| formula | space group | case | theory | remark | result |
|---|---|---|---|---|---|
| HfPd₄Pt₃ | Immm, no. 71 | - | r²SCAN | - | electric field gradient V_zz at Hf 5.83 ×10²¹ V/m²; electric field gradient asymmetry η at the hafnium nucleus 0.47; size of the Hf NMR quadrupolar coupling C_Q 475 MHz; maximum hafnium nuclear quadrupole resonance (NQR) frequency 99.6 MHz |
| Y₂Au₂In | P4/mbm, no. 127 | Mössbauer signal from 197Au nuclei | r²SCAN | - | gold quadrupole splitting Δ 2.14 mm/s; electric field gradient V_zz at Au 18.7 ×10²¹ V/m²; electric field gradient asymmetry η at the gold nucleus 0.71 |
| Cu₂MgSiSe₃S | Cm, no. 8 | - | r²SCAN | - | 1D u_rms(Cu) at 298 K 0.131 Å; 1D u_rms(Mg) at 298 K 0.121 Å; 1D u_rms(Si) at 298 K 0.089 Å; 1D u_rms(Se) at 298 K 0.099 Å; 1D u_rms(S) at 298 K 0.098 Å |
| mercury(I) tellurite (Hg₂TeO₃) | Pma2, no. 28 | - | r2SCAN+rVV10 | - | electric field gradient V_zz at Hg -54.8 ×10²¹ V/m²; electric field gradient asymmetry η at the mercury nucleus 0.38; size of the Hg NMR quadrupolar coupling C_Q 513 MHz; maximum mercury nuclear quadrupole resonance (NQR) frequency 263 MHz |
| PuBr₂Cl₃ | Cm, no. 8 | - | r2SCAN+rVV10 | - | electron effective mass m* along a direction tilted 16° from the reciprocal axis a* 22 m0; electron effective mass m_e* at 16° from c 25 m0 |
| Ag₃F₄ | I4̄2d, no. 122 | - | r2SCAN shifted to the HSE06 gap | - | α at 589 nm (direct transitions only) 52 per μm |
| NaH₆TeO₆F | R3, no. 146 | - | r2SCAN+rVV10 | - | 1D u_rms(Na) at 298 K 0.126 Å; 1D u_rms(H) at 298 K 0.155 Å; 1D u_rms(Te) at 298 K 0.085 Å; 1D u_rms(O) at 298 K 0.114 Å; 1D u_rms(F) at 298 K 0.121 Å |
| zircon scandium vanadate | - | Zr_Sc center, under the most favorable growth conditions for the defect | r2SCAN with HSE06 band edges | further charges may be stable | ΔE_f(q = 0) with the Fermi energy at the VBM 0.53 eV |
| sodium iron double molybdate (NaFeMo₂O₈) | C2/c, no. 15 | temperature: 300 K | r2SCAN+U | - | lattice thermal conductivity 1.5 W/(m·K); lattice thermal conductivity κ_l in the absence of isotopic disorder 1.5 W/(m·K); lattice thermal conductivity at a crystallite size of 100 nm 1.4 W/(m·K); lattice heat diffusivity 0.70 mm²/s; anharmonic linewidth/frequency (heat-capacity-weighted, %) 4.3 |
| FeIn₂TeSe₃ | P1, no. 1 | - | r2SCAN+rVV10 | - | 1D u_rms(Fe) at 298 K 0.125 Å; 1D u_rms(In) at 298 K 0.126 Å; 1D u_rms(Te) at 298 K 0.120 Å; 1D u_rms(Se) at 298 K 0.122 Å |
| LiAuS | Fddd, no. 70 | - | r²SCAN | - | size of the Au NMR quadrupolar coupling C_Q 641 MHz; maximum gold nuclear quadrupole resonance (NQR) frequency 324 MHz |
| ScCoCuSi₂ | I4̄m2, no. 119 | - | r2SCAN with spin–orbit coupling | - | magnetocrystalline anisotropy constant 0.24 MJ/m³; anisotropy energy E_ani 0.11 meV per magnetic atom; magnetocrystalline anisotropy field μ₀H_A 2.7 T; magnetic hardness parameter κ 2.40; theoretical (BH)_max 11 kJ/m³ |
| MnZr₂TaO₈ | C2/m, no. 12 | - | r2SCAN with spin–orbit coupling | - | orbital moment μ_L of Mn for b-axis magnetisation -0.011 Bohr magnetons |
| KBBF (KBe₂(BO₃)F₂) | R3̄c, no. 167 | temperature: 300 K | r²SCAN | - | four-phonon percentage of the total scattering rate of heat-carrying phonons 11; off-diagonal contribution to lattice thermal conductivity in percent 10 |
| C₁₁H₇NO₂ | P1̄, no. 2 | - | r2SCAN+rVV10 | - | Bader partial charge averaged over H sites 0.10 e |
| GaP₀.₃₁₂₅Sb₀.₆₈₇₅/In₀.₄₃₇₅Al₀.₅₆₂₅As heterojunction, strained to InP (001) | - | - | HSE06 with spin–orbit coupling | - | ΔE_c (second layer relative to the first layer) -0.174 eV; calculated energy gap of the first layer 0.926 eV |